Na3Hg (P63/mmc): calculated and measured properties

### Density
| source | value | notes |
|---|---|---|
| DFT-r2SCAN | 3.98 g/cm³ | calculated |
| r2SCAN+rVV10 | 3.8 g/cm³ | calculated |
| measured | 3.56 g/cm³ | α, Na3As type, 307 K, X-ray density from lattice parameters |